Au₂Se [P4/nmm, tetragonal] was studied in r2SCAN+rVV10, where its electron occupation of the 5d subshell per gold atom equals 9.7, its E_F-referenced center of mass of the occupied Au 5d partial DOS equals -4.16 eV, its electron occupation of the 4p subshell per selenium atom equals 4.5 and its E_F-referenced center of mass of the occupied Se 4p partial DOS equals -4.30 eV.
LaNbSi₃ [P6₃/mmc, hexagonal] was studied in DFT-r2SCAN, where its electron occupation of the 3p subshell per silicon atom equals 2.7 and its E_F-referenced center of mass of the occupied Si 3p partial DOS equals -3.21 eV.
Mo₂Mn₃Fe [P6₃/mmc, hexagonal] was studied in DFT-r2SCAN, where its electron occupation of the 4d subshell per molybdenum atom equals 5.4, its E_F-referenced center of mass of the occupied Mo 4d partial DOS equals -2.38 eV, its electron occupation of the 3d subshell per manganese atom equals 5.8, its E_F-referenced center of mass of the occupied Mn 3d partial DOS equals -2.70 eV, its electron occupation of the 3d subshell per iron atom equals 6.8 and its E_F-referenced center of mass of the occupied Fe 3d partial DOS equals -2.60 eV.
Within DFT-r2SCAN, HfCoSi [Cmcm, orthorhombic] is found to have an electron occupation of the 5d subshell per hafnium atom of 3.2, an E_F-referenced center of mass of the occupied Hf 5d partial DOS of -2.57 eV, an electron occupation of the 3d subshell per cobalt atom of 7.9, an E_F-referenced center of mass of the occupied Co 3d partial DOS of -2.02 eV, an electron occupation of the 3p subshell per silicon atom of 3.0 and an E_F-referenced center of mass of the occupied Si 3p partial DOS of -3.94 eV.
RbTl₂Al₃F₁₂ [R3̄m, rhombohedral] was studied in DFT-r2SCAN, where its electron occupation of the 4p subshell per rubidium atom equals 5.9, its centre of gravity of the occupied Rb 4p states with respect to the top of the valence band equals -6.92 eV, its electron occupation of the 6s subshell per thallium atom equals 1.9, its centre of gravity of the occupied Tl 6s states with respect to the top of the valence band equals -0.98 eV, its electron occupation of the 6p subshell per thallium atom equals 0.4 and its centre of gravity of the occupied Tl 6p states with respect to the top of the valence band equals -2.26 eV.
Within DFT-r2SCAN, RbSi₂O₄(OH) [Pna2₁, orthorhombic] is found to have an electron occupation of the 4p subshell per rubidium atom of 6.0, a centre of gravity of the occupied Rb 4p states with respect to the top of the valence band of -8.16 eV, an electron occupation of the 1s subshell per hydrogen atom of 0.4, a centre of gravity of the occupied H 1s states with respect to the top of the valence band of -6.25 eV, an electron occupation of the 3p subshell per silicon atom of 0.9 and a centre of gravity of the occupied Si 3p states with respect to the top of the valence band of -4.57 eV.
Within DFT-r2SCAN, LaAg₂Si₂ [P4/nmm, tetragonal] is found to have an electron occupation of the 3p subshell per silicon atom of 3.1 and an E_F-referenced center of mass of the occupied Si 3p partial DOS of -2.96 eV.
Within DFT-r2SCAN, Rb₂Zr₃OF₁₂ [R3̄m, rhombohedral] is found to have an electron occupation of the 4p subshell per rubidium atom of 6.0, a centre of gravity of the occupied Rb 4p states with respect to the top of the valence band of -6.70 eV, an electron occupation of the 4d subshell per zirconium atom of 1.5, a centre of gravity of the occupied Zr 4d states with respect to the top of the valence band of -3.12 eV, an electron occupation of the 2p subshell per oxygen atom of 4.9 and a centre of gravity of the occupied O 2p states with respect to the top of the valence band of -0.89 eV.
Cs2Np2O7 [C2/m] was studied in r2SCAN+U, where its electron occupation of the 5p subshell per cesium atom equals 5.9, its centre of gravity of the occupied Cs 5p states with respect to the top of the valence band equals -6.90 eV, its electron occupation of the 6d subshell per neptunium atom equals 1.7, its centre of gravity of the occupied Np 6d states with respect to the top of the valence band equals -3.27 eV, its electron occupation of the 5f subshell per neptunium atom equals 3.6 and its centre of gravity of the occupied Np 5f states with respect to the top of the valence band equals -1.54 eV.
Within DFT-r2SCAN, La2Pd6AlB [R-3m] is found to have an electron occupation of the 5d subshell per lanthanum atom of 1.9, an E_F-referenced center of mass of the occupied La 5d partial DOS of -2.91 eV, an electron occupation of the 4f subshell per lanthanum atom of 0.2, an E_F-referenced center of mass of the occupied La 4f partial DOS of -2.65 eV, an electron occupation of the 4d subshell per palladium atom of 9.2 and an E_F-referenced center of mass of the occupied Pd 4d partial DOS of -3.57 eV.
Within r2SCAN+U, Ba4Y2Fe2O11 [Pmc21] is found to have an electron occupation of the 2p subshell per oxygen atom of 5.1 and a centre of gravity of the occupied O 2p states with respect to the top of the valence band of -2.11 eV.
Ti₃Cr₂Ga₆ [Pmmn, orthorhombic] was studied in DFT-r2SCAN, where its electron occupation of the 3d subshell per titanium atom equals 3.0, its E_F-referenced center of mass of the occupied Ti 3d partial DOS equals -1.73 eV, its electron occupation of the 3d subshell per chromium atom equals 5.0, its E_F-referenced center of mass of the occupied Cr 3d partial DOS equals -2.22 eV, its electron occupation of the 4s subshell per gallium atom equals 1.1 and its E_F-referenced center of mass of the occupied Ga 4s partial DOS equals -6.80 eV.
CuSbS₂ [P1̄, triclinic] was studied in r2SCAN+rVV10, where its electron occupation of the 3d subshell per copper atom equals 9.7, its centre of gravity of the occupied Cu 3d states with respect to the top of the valence band equals -1.99 eV, its electron occupation of the 5s subshell per antimony atom equals 1.8, its centre of gravity of the occupied Sb 5s states with respect to the top of the valence band equals -8.80 eV, its electron occupation of the 5p subshell per antimony atom equals 2.4 and its electron occupation of the 3p subshell per sulfur atom equals 4.7.
Within r2SCAN+rVV10, FrHBrCl [Pm, monoclinic] is found to have an electron occupation of the 1s subshell per hydrogen atom of 0.5, a centre of gravity of the occupied H 1s states with respect to the top of the valence band of -5.00 eV, an electron occupation of the 4p subshell per bromine atom of 5.6, a centre of gravity of the occupied Br 4p states with respect to the top of the valence band of -0.29 eV, an electron occupation of the 3p subshell per chlorine atom of 5.5 and a centre of gravity of the occupied Cl 3p states with respect to the top of the valence band of -2.10 eV.
CsFe(HPO₄)F₂ [C222₁, orthorhombic] was studied in r2SCAN+U, where its electron occupation of the 3p subshell per phosphorus atom equals 1.1, its centre of gravity of the occupied P 3p states with respect to the top of the valence band equals -4.95 eV, its electron occupation of the 2p subshell per oxygen atom equals 5.1, its centre of gravity of the occupied O 2p states with respect to the top of the valence band equals -2.63 eV, its electron occupation of the 2p subshell per fluorine atom equals 5.7 and its centre of gravity of the occupied F 2p states with respect to the top of the valence band equals -2.74 eV.
Within DFT-r2SCAN, Bi₆GaO₁₂ [R3̄, rhombohedral] is found to have an electron occupation of the 4p subshell per gallium atom of 0.7, an E_F-referenced center of mass of the occupied Ga 4p partial DOS of -4.08 eV, an electron occupation of the 2p subshell per oxygen atom of 4.9 and an E_F-referenced center of mass of the occupied O 2p partial DOS of -2.89 eV.
MnNi₁₄Ga [Amm2, orthorhombic] was studied in DFT-r2SCAN, where its electron occupation of the 3d subshell per manganese atom equals 5.7, its E_F-referenced center of mass of the occupied Mn 3d partial DOS equals -2.89 eV, its electron occupation of the 3d subshell per nickel atom equals 8.8, its E_F-referenced center of mass of the occupied Ni 3d partial DOS equals -2.27 eV, its electron occupation of the 4s subshell per gallium atom equals 1.3 and its E_F-referenced center of mass of the occupied Ga 4s partial DOS equals -8.01 eV.
Within r2SCAN+rVV10, LiCaUS₄ [Imma, orthorhombic] is found to have an electron occupation of the 6d subshell per uranium atom of 2.6, an electron occupation of the 5f subshell per uranium atom of 2.8, a centre of gravity of the occupied U 5f states with respect to the top of the valence band of -0.85 eV, an electron occupation of the 3p subshell per sulfur atom of 4.7 and a centre of gravity of the occupied S 3p states with respect to the top of the valence band of -1.80 eV.
HfTiAs [I4/mmm, tetragonal] was studied in DFT-r2SCAN, where its electron occupation of the 4p subshell per arsenic atom equals 3.8 and its E_F-referenced center of mass of the occupied As 4p partial DOS equals -4.56 eV.
Within DFT-r2SCAN, La₃Ge₅ [Fdd2, orthorhombic] is found to have an electron occupation of the 4p subshell per germanium atom of 2.7 and an E_F-referenced center of mass of the occupied Ge 4p partial DOS of -2.75 eV.
Within DFT-r2SCAN, Ti₇As₄ [C2/m, monoclinic] is found to have an electron occupation of the 3d subshell per titanium atom of 3.0, an E_F-referenced center of mass of the occupied Ti 3d partial DOS of -1.64 eV, an electron occupation of the 4s subshell per arsenic atom of 1.5, an E_F-referenced center of mass of the occupied As 4s partial DOS of -11.90 eV, an electron occupation of the 4p subshell per arsenic atom of 3.9 and an E_F-referenced center of mass of the occupied As 4p partial DOS of -4.03 eV.
Within r2SCAN+rVV10, Sn2GeS4 [P21/m] is found to have an electron occupation of the 5s subshell per tin atom of 1.9, a centre of gravity of the occupied Sn 5s states with respect to the top of the valence band of -5.17 eV, an electron occupation of the 5p subshell per tin atom of 1.6, an electron occupation of the 4s subshell per germanium atom of 1.2, a centre of gravity of the occupied Ge 4s states with respect to the top of the valence band of -10.37 eV and an electron occupation of the 4p subshell per germanium atom of 2.2.
Within DFT-r2SCAN, Nb4SiC2S [P-6m2] is found to have an electron occupation of the 4d subshell per niobium atom of 4.1, an E_F-referenced center of mass of the occupied Nb 4d partial DOS of -3.82 eV, an electron occupation of the 3p subshell per silicon atom of 2.8, an E_F-referenced center of mass of the occupied Si 3p partial DOS of -3.14 eV, an electron occupation of the 2p subshell per carbon atom of 3.2 and an E_F-referenced center of mass of the occupied C 2p partial DOS of -4.82 eV.
C₅H₅NICl [P1̄, triclinic] was studied in r2SCAN+rVV10, where its electron occupation of the 5p subshell per iodine atom equals 5.7, its centre of gravity of the occupied I 5p states with respect to the top of the valence band equals -0.43 eV, its electron occupation of the 3p subshell per chlorine atom equals 5.0 and its centre of gravity of the occupied Cl 3p states with respect to the top of the valence band equals -4.07 eV.